{"compound": "Rb4HgP2", "space_group": "R-3m, rhombohedral", "method": "PBEsol", "remark": "without LO-TO splitting", "highest phonon wavenumber at q = 0 (without LO–TO splitting) [cm⁻¹]": 323}
{"compound": "ordered HfS1.5Te0.5", "space_group": "P3m1, trigonal", "method": "PBE+D3(BJ)", "remark": "doubtful", "mean atomic volume [Å³/atom]": 23}
{"compound": "YGa2AlN4", "space_group": "Pm, monoclinic", "method": "HSE06@PBE", "theoretical Eg^dir [eV]": 3.030}
{"compound": "Mn2BiBr", "space_group": "P3m1, trigonal", "method": "PBE+U", "highest spin moment of any atom [μB]": 4.522}
{"compound": "ordered NaTa0.5Nb0.5O3", "space_group": "R3, rhombohedral", "system": "ε_[0001] = +1%, uniaxial", "method": "HSE06@PBE", "theoretical bandgap energy [eV]": 4.6}
{"compound": "VTiCN", "space_group": "R3m, rhombohedral", "method": "GFN1-xTB (tight binding)", "mean atomic volume [Å³/atom]": 9}
{"compound": "SrCaGaTaO6", "space_group": "I-4, tetragonal", "method": "r2SCAN", "enthalpy of formation [eV atom⁻¹]": -3.1}
{"compound": "AlB2P2As", "space_group": "Imm2, orthorhombic", "method": "PBEsol", "mean atomic volume [Å³/atom]": 15}
{"compound": "AsSbSeTe2", "system": "isolated sheet", "method": "WC", "enthalpy of formation [eV atom⁻¹]": -0.1}
{"compound": "Mn3Ir", "space_group": "P63/mmc, hexagonal", "system": "ε_[1-100] = -1.5%, uniaxial", "method": "PBE", "average lateral strain [%]": 0.428}
{"compound": "Janus SnSSe", "space_group": "P3m1, trigonal", "method": "PBE0@PBE", "theoretical Eg^dir [eV]": 2.662}
{"compound": "ordered InSe0.25S0.75", "space_group": "Pm, monoclinic", "method": "LDA", "theoretical bandgap energy [eV]": 0.5}
{"compound": "cinnabar-type HgSe", "space_group": "P3221", "system": "+2.25% biaxial strain in the (0001) plane", "method": "PBE+D3(BJ)", "remark": "doubtful", "average nearest-neighbor distance ⟨dNN⟩ [angstrom]": 2.545, "shortest Hg–neighbor distance in the first coordination shell [angstrom]": 2.545, "distance from Hg to its farthest first-shell neighbor [angstrom]": 2.545, "out-of-plane strain ε⊥ for the (0001) orientation [%]": -1.746}
{"compound": "Y5Ni2Sb", "space_group": "I4/mcm, tetragonal", "method": "PBE", "magnetic moment per atom [μ_B/atom]": 0.0}
{"compound": "K5Cl3Br2", "space_group": "R-3m", "system": "+3.6% shear strain between [0001] and [11-20]", "method": "PBEsol", "theoretical bandgap energy [eV]": 4.5}
{"compound": "Ca3SiSe", "space_group": "P3m1", "method": "WC", "theoretical bandgap energy [eV]": 0.8}